1. interstitial H at the coincidence interface of Si-terminated NiSi2(111) with N-terminated TiN(111), most stable interstitial site, one solute atom per 0.88 nm², matched at 7:12 surface cells, rotated by 10.9°, TiN strained by -2.8% and -2.8%: DFT (r2SCAN) (remark: not checked against measurements; an idealized interface, with no sites tried inside the TiN) E<sub>segr</sub> vs interstitial solute in bulk NiSi<sub>2</sub> (<0 = bound) -1.77 eV
2. F_i at the NiSi<sub>2</sub>(111)/3C-SiC(111) CSL interface (both surfaces Si-terminated), A = 1.13 nm² per solute, coincidence lattice of 9:13 surface meshes, azimuthal rotation 13.9°, SiC strained by 2.9% and 2.9%: DFT (r2SCAN) (remark: not checked against measurements; an idealized interface, with no sites tried inside the SiC) ΔE<sub>seg</sub> for the preferred segregation site, vs an interstitial site in bulk NiSi<sub>2</sub> (<0 = bound) -2.23 eV